Calculated properties

Q: What does r2SCAN+rVV10//rev-vdW-DF2 give for MoOCl₄* dissociation to MoCl₄* + O* on Cl/Mo(110) with 8.0 Cl atoms/nm² (1.12 nm² cell) (remark: the same calculation in rev-vdW-DF2 missed its lab check on clean surfaces' barriers; the layer rearranges into a higher form than its reference, and a lower one may exist; an adsorbed state may be short-lived)?
A: The activation barrier from the adsorbed reactant is 0.42 eV.

Task: estimate the rev-vdW-DF2 result for the reaction CH3C(CH2)CHC(CH3)CH2O* → dmpd* + O* on Ru(10-11) (dmpd: 2,4-dimethylpentadienyl) (remark: this method missed its lab check).
Answer: activation barrier from the adsorbed reactant 0.64 eV